{"formula": "monoclinic LuInGaAlO6", "sg": "No. 8", "case": "+2.4% uniaxial strain along [010], other dimensions held", "xc": "GGA-PBE", "mean distance to the closest neighbouring atom [Å]": 1.943, "shortest Lu nearest-neighbour distance [Å]": 2.205, "longest Lu bond length in the first coordination shell [Å]": 2.440}
{"formula": "In5GaSbBi5", "sg": "Pmm2", "case": "+2% uniaxial strain along [010], other dimensions held", "xc": "PBE+D3(BJ)", "mean distance to the closest neighbouring atom [Å]": 3.095, "shortest Bi nearest-neighbour distance [Å]": 3.066, "longest Bi bond length in the first coordination shell [Å]": 3.153}
{"formula": "cubic BaSe", "sg": "No. 225", "case": "on the lattice of PbSe", "xc": "r²SCAN", "mean distance to the closest neighbouring atom [Å]": 3.089, "mean bond length between the Ba site and its 6 nearest neighbours [Å]": 3.089}
{"formula": "orthorhombic HfNiSi2", "sg": "No. 51", "case": "on the lattice of HfPtSi2", "xc": "GGA-PBE", "mean distance to the closest neighbouring atom [Å]": 2.505, "mean bond length between the Ni site and its 6 nearest neighbours [Å]": 2.531}
{"formula": "MoS2", "case": "freestanding sheet, -0.8% biaxial strain in its plane", "xc": "GGA-PBEsol", "mean distance to the closest neighbouring atom [Å]": 2.386, "thickness between the outermost atoms [Å]": 3.137, "shortest Mo nearest-neighbour distance [Å]": 2.386, "longest Mo bond length in the first coordination shell [Å]": 2.386}
{"formula": "rhombohedral AuGaSSe", "sg": "No. 160", "case": "on the lattice of AuSbSSe", "xc": "PBE+D3(BJ)", "remark": "doubtful", "mean distance to the closest neighbouring atom [Å]": 2.447}
{"formula": "tetragonal TiNb2N3", "sg": "No. 123", "case": "+2.25% shear strain between [110] and [001]", "xc": "GGA-PBEsol", "mean distance to the closest neighbouring atom [Å]": 2.140, "shortest Ti nearest-neighbour distance [Å]": 2.129, "longest Ti bond length in the first coordination shell [Å]": 2.166}
{"formula": "monoclinic In2O3", "sg": "No. 12", "case": "+2% biaxial strain in the (100) plane, other dimensions held", "xc": "r²SCAN", "mean distance to the closest neighbouring atom [Å]": 2.111, "shortest In nearest-neighbour distance [Å]": 2.074, "longest In bond length in the first coordination shell [Å]": 2.363}
{"formula": "tetragonal ZrOS", "case": "-3% uniaxial strain along [110], other dimensions held", "xc": "GGA-PBEsol", "mean distance to the closest neighbouring atom [Å]": 2.336, "shortest O nearest-neighbour distance [Å]": 2.159, "longest O bond length in the first coordination shell [Å]": 2.159}
{"formula": "cubic RbBr", "sg": "No. 225", "case": "on the lattice of KBr", "xc": "r²SCAN", "mean distance to the closest neighbouring atom [Å]": 3.304, "mean bond length between the Rb site and its 6 nearest neighbours [Å]": 3.304}
{"formula": "BaCaTi2O6", "sg": "Fm-3m", "case": "on the lattice of BaSrTi2O6", "xc": "GGA-PBEsol", "mean distance to the closest neighbouring atom [Å]": 2.129, "mean bond length between the Ca site and its 12 nearest neighbours [Å]": 2.781}
{"formula": "tetragonal HfZrNbN3", "sg": "No. 107", "case": "+3% biaxial strain in the (001) plane, other dimensions held", "xc": "GGA-PBEsol", "mean distance to the closest neighbouring atom [Å]": 2.218, "shortest Zr nearest-neighbour distance [Å]": 2.194, "longest Zr bond length in the first coordination shell [Å]": 2.336}
{"formula": "MgCdCl4", "case": "freestanding sheet, on the lattice of MgZnCl4", "xc": "GGA-PBEsol", "mean distance to the closest neighbouring atom [Å]": 2.510, "thickness between the outermost atoms [Å]": 3.106, "mean bond length between the Cd site and its 6 nearest neighbours [Å]": 2.594}
{"formula": "hexagonal MgSe", "sg": "No. 186", "case": "+1.2% shear strain between [11-20] and [1-100]", "xc": "GGA-PBE", "mean distance to the closest neighbouring atom [Å]": 2.592, "shortest Mg nearest-neighbour distance [Å]": 2.590, "longest Mg bond length in the first coordination shell [Å]": 2.599}
{"formula": "orthorhombic Hf3ZrO8", "sg": "No. 38", "case": "+5.4% shear strain between [010] and [100]", "xc": "GGA-PBE", "mean distance to the closest neighbouring atom [Å]": 2.072, "shortest O nearest-neighbour distance [Å]": 2.069, "longest O bond length in the first coordination shell [Å]": 2.079}
{"formula": "CaCl2-type CaBr2", "sg": "No. 58", "case": "+2.4% biaxial strain in the (100) plane, other dimensions held", "xc": "GGA-PBEsol", "mean distance to the closest neighbouring atom [Å]": 2.903, "shortest Ca nearest-neighbour distance [Å]": 2.903, "longest Ca bond length in the first coordination shell [Å]": 2.925}
{"formula": "rhombohedral MgZnGaAl3O8", "sg": "No. 160", "case": "+1.6% biaxial strain in the (0001) plane, other dimensions held", "xc": "GGA-PBEsol", "mean distance to the closest neighbouring atom [Å]": 1.949, "shortest O nearest-neighbour distance [Å]": 1.931, "longest O bond length in the first coordination shell [Å]": 2.005}
{"formula": "monoclinic InAl3N4", "sg": "No. 6", "case": "on the lattice of GaAl3N4", "xc": "GGA-PBE", "mean distance to the closest neighbouring atom [Å]": 1.875, "mean bond length between the In site and its 4 nearest neighbours [Å]": 2.075}
{"formula": "hexagonal diamond Si", "sg": "No. 194", "case": "+2.4% uniaxial strain along [0001], other dimensions held", "xc": "r²SCAN", "mean distance to the closest neighbouring atom [Å]": 2.363, "shortest Si nearest-neighbour distance [Å]": 2.363, "longest Si bond length in the first coordination shell [Å]": 2.411}
{"formula": "tetragonal PtPd2NiSi2", "sg": "No. 115", "case": "+1.5% biaxial strain in the (100) plane, other dimensions held", "xc": "GGA-PBEsol", "mean distance to the closest neighbouring atom [Å]": 2.424, "shortest Pd nearest-neighbour distance [Å]": 2.405, "longest Pd bond length in the first coordination shell [Å]": 2.834}
{"formula": "orthorhombic GaAl4P3As2", "sg": "No. 44", "case": "+3% biaxial strain in the (001) plane, other dimensions held", "xc": "GGA-PBE", "mean distance to the closest neighbouring atom [Å]": 2.449, "shortest P nearest-neighbour distance [Å]": 2.432, "longest P bond length in the first coordination shell [Å]": 2.455}
{"formula": "orthorhombic WMoO6", "sg": "No. 38", "case": "+2.4% shear strain between [100] and [010]", "xc": "GGA-PBEsol", "remark": "doubtful", "mean distance to the closest neighbouring atom [Å]": 1.796, "shortest W nearest-neighbour distance [Å]": 1.793, "longest W bond length in the first coordination shell [Å]": 2.101}
{"formula": "tetragonal Hf2ZrTiO8", "sg": "No. 115", "case": "+2.4% biaxial strain in the (001) plane, other dimensions held", "xc": "DFT-LDA", "mean distance to the closest neighbouring atom [Å]": 2.032, "shortest Zr nearest-neighbour distance [Å]": 2.074}
{"formula": "tetragonal GeGa2Te4", "sg": "No. 119", "case": "on the lattice of GeSb2Te4", "xc": "GGA-PBEsol", "mean distance to the closest neighbouring atom [Å]": 2.865, "mean bond length between the Ga site and its 6 nearest neighbours [Å]": 2.955}
{"formula": "monoclinic Ge2SiN4", "sg": "No. 9", "case": "+3.38% shear strain between [010] and [001]", "xc": "r²SCAN", "mean distance to the closest neighbouring atom [Å]": 1.778, "shortest N nearest-neighbour distance [Å]": 1.740, "longest N bond length in the first coordination shell [Å]": 1.878}
{"formula": "monoclinic CaScBiTe2Se2", "sg": "No. 10", "case": "on the lattice of CaYScTe2Se2", "xc": "GGA-PBEsol", "mean distance to the closest neighbouring atom [Å]": 2.795, "mean bond length between the Bi site and its 6 nearest neighbours [Å]": 2.973}
{"formula": "TaMoS4", "case": "freestanding sheet, +3% biaxial strain in its plane", "xc": "GGA-PBE", "mean distance to the closest neighbouring atom [Å]": 2.460, "thickness between the outermost atoms [Å]": 3.062, "shortest Mo nearest-neighbour distance [Å]": 2.457, "longest Mo bond length in the first coordination shell [Å]": 2.457}
{"formula": "tetragonal ZnPbSe2", "sg": "No. 99", "case": "on the lattice of ZnPbS2", "xc": "r²SCAN", "mean distance to the closest neighbouring atom [Å]": 2.599, "mean bond length between the Se site and its 2 nearest neighbours [Å]": 2.419}
{"formula": "tetragonal GeSiO4", "sg": "No. 82", "case": "on the lattice of SnSiO4", "xc": "GGA-PBEsol", "mean distance to the closest neighbouring atom [Å]": 1.652, "mean bond length between the Ge site and its 4 nearest neighbours [Å]": 1.747}
{"formula": "orthorhombic GdLaRu4Si4", "sg": "No. 65", "case": "+1% biaxial strain in the (010) plane, other dimensions held", "xc": "GGA-PBEsol", "mean distance to the closest neighbouring atom [Å]": 2.545, "shortest Ru nearest-neighbour distance [Å]": 2.376, "longest Ru bond length in the first coordination shell [Å]": 2.386}
{"formula": "rhombohedral Zn3InGaO6", "sg": "No. 160", "case": "+3% uniaxial strain along [0001], other dimensions held", "xc": "GGA-PBE", "mean distance to the closest neighbouring atom [Å]": 2.032, "shortest O nearest-neighbour distance [Å]": 1.928, "longest O bond length in the first coordination shell [Å]": 2.235}
{"formula": "TaInPBr", "case": "freestanding sheet, on the lattice of TaInPI", "xc": "GGA-PBE", "mean distance to the closest neighbouring atom [Å]": 2.595, "thickness between the outermost atoms [Å]": 5.921, "mean bond length between the Br site and its 3 nearest neighbours [Å]": 2.732}